{"compound": "Nb2SiS10", "space_group": "P21212", "method": "r2SCAN+rVV10 shifted to the HSE06 gap", "refractive index for 589 nm light polarised parallel to the a-axis": 2.74, "real part of the refractive index for E ∥ b at 589 nm": 2.39, "refractive index nc at 589 nm": 2.63}
{"compound": "CsScP2Se2S5", "space_group": "C2, #5", "method": "r2SCAN+rVV10 shifted to the HSE06 gap", "index of refraction at 589 nm almost perpendicular to the ab-plane": 2.29, "real part of the refractive index for E ∥ b at 589 nm": 2.43, "refractive index at 589 nm for light polarized at 8° to a": 2.45}
{"compound": "CsGd2Ag3Se5", "space_group": "Cmcm", "method": "r2SCAN+rVV10 shifted to the HSE06 gap", "refractive index for 589 nm light polarised parallel to the a-axis": 2.96, "real part of the refractive index for E ∥ b at 589 nm": 2.89, "refractive index nc at 589 nm": 3.04}
{"compound": "Ba3SrPo4", "space_group": "Cmmm, #65", "method": "r2SCAN shifted to the HSE06 gap + SOC", "refractive index for 589 nm light polarised parallel to the a-axis": 3.12, "real part of the refractive index for E ∥ b at 589 nm": 3.10, "refractive index nc at 589 nm": 3.11}
{"compound": "BaYF5", "space_group": "P21/m", "method": "r2SCAN shifted to the HSE06 gap", "real part of the refractive index for E ∥ b at 589 nm": 1.51, "refractive index at 589 nm for light polarized at 5° to a": 1.51, "index of refraction at 589 nm almost perpendicular to the ab-plane": 1.53}
{"compound": "K2S3O6", "space_group": "Pnma, #62", "experiment": "refractive index 1.5641 (K5_1 type, at 589 nm, middle principal value), refractive index 1.602 (K5_1 type, at 589 nm, greatest principal value)", "method": "r2SCAN shifted to the HSE06 gap", "refractive index for 589 nm light polarised parallel to the a-axis": 1.71, "real part of the refractive index for E ∥ b at 589 nm": 1.60, "refractive index nc at 589 nm": 1.69}
{"compound": "EuMoO4Cl", "space_group": "P-1, #2", "method": "r2SCAN shifted to the HSE06 gap", "index of refraction at 54° to the b-axis for a wavelength of 589 nm": 1.97, "index of refraction at 589 nm almost perpendicular to the ab-plane": 2.63, "refractive index at 589 nm for light polarized at 35° to a": 3.47}
{"compound": "RbCd2GaO4", "space_group": "I-42m, #121", "method": "r2SCAN shifted to the HSE06 gap", "refractive index for 589 nm light polarised normal to the c axis": 2.09, "refractive index nc at 589 nm": 2.04}
{"compound": "CsFeAlH6", "space_group": "P312, #149", "method": "r2SCAN shifted to the HSE06 gap", "refractive index for 589 nm light polarised normal to the c axis": 2.03, "refractive index nc at 589 nm": 1.92}
{"compound": "Li2Mn3PuS6", "space_group": "C2/m, #12", "method": "r2SCAN shifted to the HSE06 gap", "589 nm refractive index for polarization 39° off the c-axis": 2.67, "index of refraction at 40° to the b-axis for a wavelength of 589 nm": 2.90, "refractive index at 589 nm for light polarized at 44° to a": 2.85}
{"compound": "PbNiCr2O8", "space_group": "P-3m1", "method": "r2SCAN+U shifted to the HSE06 gap", "refractive index for 589 nm light polarised normal to the c axis": 2.37, "refractive index nc at 589 nm": 2.26}
{"compound": "KLi3PbO4", "space_group": "P-1", "method": "r2SCAN shifted to the HSE06 gap", "589 nm refractive index for polarization 26° off the c-axis": 1.93, "index of refraction at 11° to the b-axis for a wavelength of 589 nm": 1.96, "refractive index at 589 nm for light polarized at 34° to a": 2.03}